DFT results

We ran r²SCAN on KZn3C4O12 [R32] and found that its mean Bader charge (K) is 0.87 e, its mean Bader charge (Zn) is 1.50 e, its mean Bader charge (C) is 2.40 e and its mean Bader charge (O) is -1.24 e.
When MoZr2Si2 [P4/mbm] is calculated with r²SCAN, the elastic constant (C11) is 299 GPa, the elastic constant (C12) is 134 GPa, the elastic constant (C13) is 106 GPa, the elastic constant (C33) is 261 GPa, the elastic constant (C44) is 139 GPa and the elastic constant (C66) is 116 GPa.
We ran HSE06 on CrIn2CdCl6 [I4/m] and found that its sizes of the largest moments within atomic spheres (Cr) is 3.44 μB.
We ran r²SCAN+rVV10 on C11H13BrN2O2S2 [P-1] and found that its electrons per atom (filled shells, N 2p) is 3.3, its band centre from the valence band top (filled shells, N 2p) is -5.63 eV, its electrons per atom (filled shells, S 3p) is 4.0, its band centre from the valence band top (filled shells, S 3p) is -2.34 eV, its electrons per atom (filled shells, Br 4p) is 5.0 and its band centre from the valence band top (filled shells, Br 4p) is -3.05 eV.
When CoBi2O5 [C2/c] is calculated with r²SCAN+U, the formation energy is -1.1 eV/atom.
We ran r²SCAN shifted to the HSE06 gap on barium thiocyanate [C2/c] and found that its refractive index at 589 nm (at 32° from c) is 1.65, its refractive index at 589 nm (at 32° from a) is 1.98 and its refractive index at 589 nm (along b) is 2.11.
When PdRhSrAs2 [I-4m2] is calculated with r²SCAN, the colour CIELAB (L*) is 74, the colour CIELAB (a*) is 0.00, the colour CIELAB (b*) is 12 and the colour CIELAB (C*) is 12.
When ScLi3Se3 [R-3] is calculated with HSE06, the computed least direct gap is 3.24 eV and the computed band gap with spin-orbit coupling is 2.79 eV.
When Ag2Zn [I4/mmm] is calculated with r²SCAN, the mean Bader charge (Ag) is -0.14 e and the mean Bader charge (Zn) is 0.28 e.
When InCaCsS3 [Cmcm] is calculated with r²SCAN+rVV10, the computed least direct gap is 2.45 eV.
We ran r²SCAN+rVV10 shifted to the HSE06 gap on Al2K3As3 [P21/m] and found that its refractive index at long wavelengths is 2.58, its electronic permittivity is 6.68, its refractive index at 589 nm is 2.95, its birefringence at long wavelengths is 0.188, its birefringence at 589 nm is 0.306 and its onset of direct absorption at 1 per μm is 2.39 eV.
We ran r²SCAN on Zn2Ba [C2/m] and found that its computed band gap is 0.0 eV.
We ran r²SCAN on RuNi3La2 [R-3m] and found that its electrons per atom (filled shells, La 5d) is 2.5, its band centre from the Fermi level (filled shells, La 5d) is -2.64 eV, its electrons per atom (filled shells, La 4f) is 0.3, its band centre from the Fermi level (filled shells, La 4f) is -1.72 eV, its electrons per atom (filled shells, Ni 3d) is 8.8 and its band centre from the Fermi level (filled shells, Ni 3d) is -1.80 eV.
We ran r²SCAN on Ba2Sr(PO4)2 [R-3m] and found that its hole mass (in the ab plane) is 4.6 m_e and its hole mass (along c) is 1.8 m_e.
When Tb5Sb3 [P63/mcm] is calculated with r²SCAN+rVV10, the volume is 27 Å³/atom.
When PdRuCaSi2 [I-4m2] is calculated with r²SCAN (remark: metallic, and in good metals electrons carry most of the heat), the bulk over shear modulus is 1.59, the longitudinal sound speed is 6.26 km/s, the transverse sound speed is 3.66 km/s, the mean sound speed is 4.06 km/s, the Debye temperature is 471 K and the minimum lattice thermal conductivity is 1.1 W/(m K).
When ScGeSi [Cmcm] is calculated with r²SCAN, the formation energy is -0.5 eV/atom.
We ran r²SCAN on Al3PdLa [I4mm] and found that its mean Bader charge (La) is 1.45 e, its mean Bader charge (Pd) is -2.81 e and its mean Bader charge (Al) is 0.46 e.
When Nb8La3O24 [C2/m] is calculated with r²SCAN, the electrons per atom (filled shells, La 5d) is 1.1, the band centre from the Fermi level (filled shells, La 5d) is -5.56 eV, the electrons per atom (filled shells, La 4f) is 0.2, the band centre from the Fermi level (filled shells, La 4f) is -4.39 eV, the electrons per atom (filled shells, Nb 4d) is 2.5 and the band centre from the Fermi level (filled shells, Nb 4d) is -6.54 eV.
We ran HSE06 on ReCrLaO6 [P-31c] and found that its sizes of the largest moments within atomic spheres (Cr) is 2.42 μB and its sizes of the largest moments within atomic spheres (Re) is 0.43 μB.
When ZnCuPtTa [F-43m] is calculated with r²SCAN, the electrons per atom (filled shells, Zn 3d) is 10 and the band centre from the Fermi level (filled shells, Zn 3d) is -7.46 eV.
When Rh4Sr3Sb4 [Immm] is calculated with r²SCAN, the nearest neighbours (Rh–Sb) is 2.55 Å and the nearest neighbours (Sr–Sb) is 3.34 Å.
We ran r²SCAN on Rh3Zr2Mg [P4/mmm] and found that its wavelength (dip in reflectance) is 500 nm and its reflectance (dip in reflectance) is 40 %.
We ran r²SCAN on VGaS2 [P-6m2] and found that its quadrupole coupling size (V) is 4.30 MHz, its highest NQR line (V) is 0.922 MHz, its field gradient Vzz (S) is 1.21 ×10²¹ V/m², its field gradient's asymmetry (S) is 0.00, its quadrupole coupling size (S) is 2.04 MHz and its highest NQR line (S) is 1.02 MHz.